Calculated properties

compound & symmetry & functional & lattice thermal conductivity in r2SCAN at 300 K in the best direction [W/(m K)] \\
\hline
MgAg$_{2}$SiTe$_{4}$ & I$\bar{4}$2m & r2SCAN & 1.32 \\
silver gallium telluride & No. 122 & r2SCAN & 1.73 \\